Computed values

HSE06 predicts that ScTiNO2 (space group I212121) has a theoretical density of 4.327 g cm⁻³, a mean NN distance of 1.986 angstrom, a lattice parameter a of 5.189 angstrom, a unit-cell parameter b of 5.406 angstrom, a c of 7.596 angstrom and an average distance from the Sc site to its 5 nearest neighbors of 2.149 angstrom.
r²SCAN gives InAl2BSb4 (space group R3m) a theoretical density of 4.928 g cm⁻³, a mean NN distance of 2.552 angstrom, a lattice parameter a of 4.282 angstrom, a c of 42.44 angstrom and an average distance from the Sb site to its first coordination shell of 2.613 angstrom.
r²SCAN gives Mg3Ag2Zn (space group Cmmm) a theoretical density of 5.509 g cm⁻³, a mean NN distance of 2.842 angstrom, a lattice parameter a of 4.671 angstrom, a unit-cell parameter b of 14.02 angstrom, a c of 3.260 angstrom and an average distance from the Ag site to its 14 nearest neighbors of 3.039 angstrom.
r²SCAN gives ZrCu2In (space group Pmmm) a theoretical density of 8.245 g cm⁻³, a mean NN distance of 2.786 angstrom, a lattice parameter a of 2.998 angstrom, a unit-cell parameter b of 3.232 angstrom, a c of 6.924 angstrom and an average distance from the Cu site to its 12 nearest neighbors of 2.907 angstrom.
r²SCAN predicts that BeZnS2 (space group Pmn21) has a theoretical density of 3.413 g cm⁻³, a mean NN distance of 2.155 angstrom, a lattice parameter a of 3.614 angstrom, a unit-cell parameter b of 7.277 angstrom, a c of 5.126 angstrom and an average distance from the Be site to its 4 nearest neighbors of 2.137 angstrom.
r²SCAN gives MnNbPt2 (space group P4/mmm) a theoretical density of 14.67 g cm⁻³, a mean NN distance of 2.771 angstrom, a lattice parameter a of 3.918 angstrom, a c of 3.966 angstrom and an average distance from the Mn site to its 12 nearest neighbors of 2.782 angstrom.
r²SCAN predicts that ZnSnSb2 (space group Cm) has a theoretical density of 5.635 g cm⁻³, a mean NN distance of 2.700 angstrom and a mean bond length at the Sb site for 4-fold coordination of 2.755 angstrom. In experiments on ZnSnSb2 (sphalerite, F-43m), the density is 5.67 g/cm³.
HSE06 gives RaMgBiH (space group P3m1) a theoretical density of 6.759 g cm⁻³, a mean NN distance of 2.384 angstrom, a lattice parameter a of 4.878 angstrom, a c of 5.488 angstrom and an average distance from the Bi site to its 3 nearest neighbors of 2.878 angstrom.